1. PbZrO3 (Pbam), interstitial Mn: r²SCAN Bader charge of the Mn atom (defect charge -4) 0.93 e, Bader charge of the Mn atom (defect charge -5) 0.45 e